FeCoNi3 [Cm, no. 8] by DFT (PBEsol) → net spin moment 1.23 μB per atom
SrMg9Y2 [C2/m, no. 12], Cd_Mg center (site 2 of 3), 1 in 27 by DFT (PBEsol) → density of states N(E) averaged over approximately EF ± 0.4 eV 0.832 states/eV per atom
Mg2SiTe4 [I-42m, no. 121], Sb_Te center, 1 in 20 by hybrid DFT (HSE06) → theoretical largest Eg near the Fermi energy 1.425 eV, theoretical gap between the highest occupied and lowest unoccupied levels 1.425 eV, net spin magnetisation per cell 1 Bohr magnetons, max. atomic spin moment ms 0.328 Bohr magnetons
SrMg2H6 [P4/mmm, no. 123], Sb_Mg center, 1 in 8 by SCAN (remark: doubtful: it includes the strain energy of another functional's geometry) → substitutional energy 3.93 eV
Hf2RuAu6 [C2/m, no. 12] by optB88-vdW (remark: doubtful: it includes the strain energy of another functional's geometry) → ΔEf -0.37 eV atom⁻¹
CuAg5Al9 [C2, no. 5] by DFT (r2SCAN) → average bond length from Ag to its 12 closest atoms 2.840 Å, average bond length from Cu to its 12 closest atoms 2.806 Å
(100) Pt3Pd7 surface [C2/m, no. 12], 6.9 Å film by hybrid DFT (HSE06) → theoretical band gap 0.00 eV
(001) CdSn4Te5 surface [I4/mmm, no. 139], 15.5 Å film by DFT (PBEsol) → density of states N(E) averaged over approximately EF ± 0.2 eV 0.134 states/eV per atom
Hf8Al3GaN4 [R-3m, no. 166] by SCAN+rVV10 → theoretical band gap 0.00 eV
Na4TlI5 [Immm], (010) surface, 13.2 Å film by PBEsol+D3 → ionization potential (IP) 5.56 eV
(001) RuNiSi surface [Pnma, no. 62], 10.4 Å film by DFT (LDA) → density of states N(E) averaged over approximately EF ± 0.2 eV 0.977 states/eV per atom
YbCuAs2 [P4/nmm] by DFT (r2SCAN) (remark: doubtful) → ΔEf -0.79 eV atom⁻¹
Ru3CoAgAl5 [Cm, no. 8] by DFT (PBEsol) → density of states N(E) averaged over approximately EF ± 0.4 eV 0.531 states/eV per atom, DOS spin polarization near EF -31.89 %, max. atomic spin moment ms 1.775 Bohr magnetons
Nb2VWC3 [R3m], neutral V vacancy, 28-atom cell by DFT (r2SCAN) → density of states N(E) averaged over approximately EF ± 0.4 eV 0.438 states/eV per atom
(100) Sc3Si surface [Pnma, no. 62], 10.7 Å film by MACE-MPA-0 (machine-learned potential) → surface energy σ 1.48 J m⁻²
Be6Mn8Si6O24SeS [P23, no. 195] by DFT (PBEsol) (remark: not the ground state) → net spin moment 0.87 μB per atom
Ba2TaN3 [C2/c], As substituting for N (site 1 of 4), 1 in 12 by hybrid DFT (HSE06) → theoretical largest Eg near the Fermi energy 2.353 eV, theoretical gap between the highest occupied and lowest unoccupied levels 2.353 eV
Mo2C [P-31m], Hf substituting for Mo, 1 in 18 by r2SCAN+D3(BJ)-ATM → density of states N(E) averaged over approximately EF ± 0.4 eV 0.582 states/eV per atom
MgY2 [P4/mmm, no. 123], La_Y center (13-fold site), 1 in 16 by WC (remark: doubtful: it includes the strain energy of another functional's geometry) → substitutional energy -0.02 eV
(100) CsCaMnCl6 surface [C2, no. 5], 13.8 Å film by DFT (LDA) → electron affinity (EA) 6.04 eV
Ga3Al3As4Sb2 [P3m1, no. 156], Ga_Al^0 center (site 3 of 3), 48-atom cell, from the pure elements by MACE-MPA-0 (machine-learned potential) → defect formation enthalpy ΔHf 0.06 eV
HfSSe [C2/m, no. 12], nanosheet, 1 layer by rVV10 → theoretical band gap 0.68 eV
MoGe [P213] by EV93 → density of states N(E) averaged over approximately EF ± 0.4 eV 0.705 states/eV per atom
zinc-blende InSb [F-43m], Sc substituting for In, 1 in 16 by hybrid DFT (HSE06) → theoretical largest Eg near the Fermi energy 0.707 eV, theoretical gap between the highest occupied and lowest unoccupied levels 0.707 eV; vs experiment: undoped InSb (ZnS type, F-43m): band gap 0.17 eV (298 K)